Simulation summary

amorphous InGaZnO4 by r2SCAN+rVV10 (remark: a learned potential made the glass) → calculated HOMO–LUMO gap including tail states 1.47 eV
SiH2(NEt2)2 adsorbed on α-cristobalite SiO2(101) with 4.9 Si-CH3 per nm², adsorbed without dissociation, 0.61/nm² by r2SCAN+rVV10 (remark: not checked against measurements) → ΔE_ads (negative means binding) -0.57 eV